Calculated properties

Crystal	Space group	System	Theory	Remark	Electron effective mass [m₀]	lab value
Al1 Ga2 O6 Sc1	Cm	-	DFT (LDA)	-	0.35	-
O6 Pb2 Sn1 Ti1	P4/mmm	-	PBE+U	-	0.30	-
O6 V2 Zn1	C2/m	-	DFT-PBE	doubtful	2.81	-
ordered In0.5Ga0.5S	P-6m2	in the unit cell of InGaSe2	PBE+D3(BJ)	-	0.16	-
Ba1 Ca1 O6 Ti2	P4/mmm	in the unit cell of BaSrTi2O6	DFT-PBEsol	-	0.56	-
fresnoite (Ba2TiSi2O8)	-	(001)-plane biaxial strain: +1.5%	DFT-r2SCAN	doubtful	3.12	-
Al4 S1 Se2 Te1	P3m1	-	PBE+D3(BJ)	-	0.65	-
Sr2ZnWO6	P21/c	-0.75% uniaxial strain along [010]	optB88-vdW	doubtful	2.01	-
ordered W0.25Mo0.75Te2	Imm2	under an applied pressure of 4.5 GPa	rev-vdW-DF2	doubtful	0.41	-
Ga1 In2 N3	I4/mmm	in the unit cell of Sc2GaN3	DFT-PBEsol	-	0.26	-
ordered Sn0.5Ge0.5O	Cmc21	under an applied pressure of 3 GPa	optB88-vdW	-	0.33	-
S1 Se6 Te1 W4	Cm	(100)-plane biaxial strain: -1.5%	rev-vdW-DF2	doubtful	0.45	-
ordered Sn0.75Si0.25O2	C2/m	(001)-plane biaxial strain: -0.5%	DFT-PBEsol	-	0.23	-
As3 O14 P1 Si2	P1	(001)-plane biaxial strain: +2%	GLLB-SC	-	0.54	-
SnSO5	Pnma	on the lattice of TiSO5	DFT-r2SCAN	-	0.52	-
O3 Y2	Pbcn	-	DFT-PBE	-	1.22	-
ordered Si0.5Ge0.5	P3m1	-	GLLB-SC	-	0.24	-
Mg1 O6 Sn2 Zn1	R3	-	DFT (LDA)	-	0.24	-
ordered Hf0.25Zr0.75O2	C2/c	-	DFT-PBE	-	0.86	-
cubic BaTiO3	Pm-3m	at 4 GPa	DFT-PBE	doubtful: the differences between the cells may be largely numerical noise or rounding	0.58	BaTiO3 (P4mm) at ambient pressure: electron mass 6.5 m_e
BaNiF4	Cmc21	+0.75% uniaxial strain along [100]	LAK	doubtful	1.91	-
O7 Sc1 Si2 Y1	C2/m	C2 configuration, 67% heteroatomic pairs	DFT-r2SCAN	-	2.04	-
Nb1 O10 Sb2 Ta1	Pm	-	DFT-r2SCAN	-	0.54	-
Au3 K1 S2	C2/m	+2.25% [001] uniaxial strain	DFT-PBE	-	0.37	-